Computed values

Task: estimate the HSE06+rVV10 on r2SCAN+rVV10 geometries result for a lone aluminum (Al) atom on free-standing monolayer h-BN with an isolated B vacancy, lattice stretched 6% in both in-plane directions (relaxed adsorbed position, 71 atoms per periodic cell of the sheet).
Answer: highest filled level relative to the vacuum (on the atom's side) -6.72 eV and lowest empty level relative to the vacuum (on the atom's side) -1.22 eV

Task: estimate the HSE06+rVV10 on r2SCAN+rVV10 geometries result for Ga adatom on a free-standing 1T-PtSe$_2$ monolayer containing a single top-layer Se vacancy (at its adsorption site for approach from above, sheet supercell of 47 atoms).
Answer: highest filled level relative to the vacuum (on the atom's side) -5.46 eV and lowest empty level relative to the vacuum (on the atom's side) -5.03 eV

Task: estimate the r2SCAN+rVV10 result for one Ru atom on free-standing single-layer 1H-MoS$_2$ with 3 vacant S columns around one ring (relaxed adsorbed position, 75 atoms per periodic cell of the sheet).
Answer: highest filled level relative to the vacuum (on the atom's side) -5.69 eV and lowest empty level relative to the vacuum (on the atom's side) -5.13 eV

Q: What does r2SCAN+rVV10 give for an isolated Ir atom on suspended single-layer h-BN containing a hexavacancy (one hexagonal ring removed) (relaxed adsorbed position, 66 atoms per periodic cell of the sheet)?
A: The highest filled level relative to the vacuum (on the atom's side) is -4.92 eV and the lowest empty level relative to the vacuum (on the atom's side) is -3.48 eV.

Task: estimate the HSE06+rVV10 on r2SCAN+rVV10 geometries result for one Ti atom on free-standing single-layer 1H-MoS$_2$ with 3 vacant S columns around one ring (relaxed adsorbed position, 75 atoms per periodic cell of the sheet).
Answer: highest filled level relative to the vacuum (on the atom's side) -5.81 eV and lowest empty level relative to the vacuum (on the atom's side) -4.94 eV

Task: estimate the HSE06+rVV10 on r2SCAN+rVV10 geometries result for one Pt atom on defect-free freestanding single-layer 1H-MoSe$_2$ (relaxed adsorbed position, 81 atoms per periodic cell of the sheet).
Answer: highest filled level relative to the vacuum (on the atom's side) -5.71 eV and lowest empty level relative to the vacuum (on the atom's side) -3.79 eV

Q: What does r2SCAN+rVV10 give for individual Ir atom on a free-standing 1H-MoS$_2$ membrane with a single-atom Mo vacancy (relaxed adsorbed position, 80 atoms per periodic cell of the sheet)?
A: The highest filled level relative to the vacuum (on the atom's side) is -5.02 eV and the lowest empty level relative to the vacuum (on the atom's side) is -4.74 eV.

Task: estimate the r2SCAN+rVV10 result for one Nb atom on free-standing monolayer h-BN with a four-atom hole (one N and its three neighbours) whose 6 rim atoms each carry one H (where it lands, in a periodic sheet of 74 atoms).
Answer: highest filled level relative to the vacuum (on the atom's side) -3.62 eV and lowest empty level relative to the vacuum (on the atom's side) -2.19 eV

Task: estimate the HSE06+rVV10 on r2SCAN+rVV10 geometries result for free-standing pristine monolayer 1T-ZrS2.
Answer: highest filled level relative to the vacuum -7.12 eV and lowest empty level relative to the vacuum -5.12 eV

Q: What does HSE06+rVV10 on r2SCAN+rVV10 geometries give for one Li atom adsorbed on 2% biaxially tensile-strained free-standing pristine monolayer 1H-MoS$_2$ (relaxed adsorbed position, 81 atoms per periodic cell of the sheet) (remark: the spin state depends on the k-mesh)?
A: The highest filled level relative to the vacuum (on the atom's side) is -4.48 eV and the lowest empty level relative to the vacuum (on the atom's side) is -4.17 eV.

Q: What does r2SCAN+rVV10 give for one Zr atom on a freestanding ML h-BN membrane with a tetra-vacancy (N site and its three nearest-neighbour sites empty) (relaxed adsorbed position, 68 atoms per periodic cell of the sheet)?
A: The highest filled level relative to the vacuum (on the atom's side) is -5.84 eV and the lowest empty level relative to the vacuum (on the atom's side) is -5.32 eV.

Task: estimate the HSE06+rVV10 on r2SCAN+rVV10 geometries result for one Ir atom on free-standing pristine monolayer 1H-MoTe2 (where it lands, in a periodic sheet of 63 atoms).
Answer: highest filled level relative to the vacuum (on the atom's side) -5.09 eV and lowest empty level relative to the vacuum (on the atom's side) -4.23 eV

Q: What does HSE06+rVV10 on r2SCAN+rVV10 geometries give for one indium atom on an unsupported 1T-HfSe$_2$ monolayer with two selenium vacancies, one on each side, at the closest possible distance (relaxed adsorbed position, 46 atoms per periodic cell of the sheet)?
A: The highest filled level relative to the vacuum (on the atom's side) is -4.83 eV and the lowest empty level relative to the vacuum (on the atom's side) is -4.56 eV.

Q: What does HSE06+rVV10 on r2SCAN+rVV10 geometries give for one K atom on defect-free freestanding single-layer 1H-WSe$_2$ (relaxed adsorbed position, 81 atoms per periodic cell of the sheet) (remark: the spin state depends on the k-mesh)?
A: The highest filled level relative to the vacuum (on the atom's side) is -2.78 eV and the lowest empty level relative to the vacuum (on the atom's side) is -2.54 eV.

Task: estimate the HSE06+rVV10 on r2SCAN+rVV10 geometries result for one Sn atom on free-standing monolayer 1H-MoS2 with O in place of both S atoms of one column (where it lands, in a periodic sheet of 81 atoms).
Answer: highest filled level relative to the vacuum (on the atom's side) -4.63 eV and lowest empty level relative to the vacuum (on the atom's side) -4.22 eV

Task: estimate the HSE06+rVV10 on r2SCAN+rVV10 geometries result for Li adatom on free-standing single-layer 1T-PtSe$_2$ with a V_Pt monovacancy (at its adsorption site for approach from above, sheet supercell of 47 atoms).
Answer: highest filled level relative to the vacuum (on the atom's side) -5.04 eV and lowest empty level relative to the vacuum (on the atom's side) -4.17 eV

Task: estimate the HSE06+rVV10 on r2SCAN+rVV10 geometries result for single Cd atom on free-standing ML 1H-WSe$_2$ with one empty Se column (relaxed adsorbed position, 79 atoms per periodic cell of the sheet).
Answer: highest filled level relative to the vacuum (on the atom's side) -5.49 eV and lowest empty level relative to the vacuum (on the atom's side) -4.00 eV

Task: estimate the r2SCAN+rVV10 result for one Y atom on free-standing pristine monolayer 1H-MoS2 (where it lands, in a periodic sheet of 81 atoms).
Answer: highest filled level relative to the vacuum (on the atom's side) -3.96 eV and lowest empty level relative to the vacuum (on the atom's side) -3.65 eV

Task: estimate the r2SCAN+rVV10 result for Li single atom on suspended monolayer h-BN with a single V_N defect (at its adsorption site for approach from above, sheet supercell of 71 atoms).
Answer: highest filled level relative to the vacuum (on the atom's side) -3.52 eV and lowest empty level relative to the vacuum (on the atom's side) -1.28 eV

Q: What does r2SCAN+rVV10 give for lone Cu atom on a substrate-free pristine 1T-PtS$_2$ single layer (relaxed adsorbed position, 48 atoms per periodic cell of the sheet) (remark: the spin state depends on the k-mesh)?
A: The highest filled level relative to the vacuum (on the atom's side) is -5.17 eV and the lowest empty level relative to the vacuum (on the atom's side) is -4.84 eV.

Q: What does r2SCAN+rVV10 give for Nb adatom on a free-standing 1T-PtSe$_2$ monolayer containing a single top-layer Se vacancy (at its adsorption site for approach from above, sheet supercell of 47 atoms)?
A: The highest filled level relative to the vacuum (on the atom's side) is -5.36 eV and the lowest empty level relative to the vacuum (on the atom's side) is -4.27 eV.

Q: What does HSE06+rVV10 on r2SCAN+rVV10 geometries give for Y adatom on free-standing single-layer 1T-PtSe$_2$ with a V_Pt monovacancy (at its adsorption site for approach from above, sheet supercell of 47 atoms)?
A: The highest filled level relative to the vacuum (on the atom's side) is -5.73 eV and the lowest empty level relative to the vacuum (on the atom's side) is -4.91 eV.

Task: estimate the HSE06+rVV10 on r2SCAN+rVV10 geometries result for single Ir atom on freestanding 1H-WS$_2$ monolayer with one S vacancy in the top S layer (at its adsorption site for approach from above, sheet supercell of 80 atoms).
Answer: highest filled level relative to the vacuum (on the atom's side) -5.91 eV and lowest empty level relative to the vacuum (on the atom's side) -4.52 eV

Q: What does HSE06+rVV10 on r2SCAN+rVV10 geometries give for a lone manganese (Mn) atom on free-standing monolayer h-BN with an isolated B vacancy, lattice stretched 2% in both in-plane directions (relaxed adsorbed position, 71 atoms per periodic cell of the sheet)?
A: The highest filled level relative to the vacuum (on the atom's side) is -5.32 eV and the lowest empty level relative to the vacuum (on the atom's side) is -3.37 eV.